Calculated properties

| crystal | case | method | remark | log10 of the uptake rate ratio of W(110) to SiO2 at 150 °C | log10 of the uptake rate ratio of W(110) to SiO2 at 250 °C | log10 of the uptake rate ratio of W(110) to SiO2 at 350 °C |
|---|---|---|---|---|---|---|
| bare tungsten(110) versus amorphous SiO2, OH coverage 4.1 nm⁻² | initial uptake of HfCl4 after the inhibitor 1,3-diisopropylimidazol-2-ylidene (100 Pa; a full layer wherever it stays), precursor pressure at the surface 10 Pa | transition-state theory on optB88-vdW//r2SCAN+rVV10 (no better than guessing on published processes) | r2SCAN+rVV10 missed its lab check on sticking probabilities; first steps on ideal surfaces, not a film's selectivity; one patch of a glass that a learned potential made; the slab has a lower form; this approach missed its lab check on selectivity; uptake on SiO2 may be too high; uptake on W(110) may be too high | 0.0 | 0.0 | -0.4 |